Simulation summary

transition-state theory on optB88-vdW//r2SCAN+rVV10 (no better than guessing on published processes) run on bare Si0.5Ge0.5(100), with buckled dimers (p(2×2)) versus amorphous SiO2 with 4.1 OH per nm², initial uptake of SiCl4 with no inhibitor, precursor at 10 Pa (remark: r2SCAN+rVV10 missed its lab check on sticking probabilities; first steps on ideal surfaces, not a film's selectivity; one patch of a glass that a learned potential made; the reference surface relaxed to a lower form; the slab has a lower form; this approach missed its lab check on selectivity; uptake on bare SiGe is rough) finished: log10 of the uptake rate on bare SiGe over that on SiO2 (500 °C) = 3.8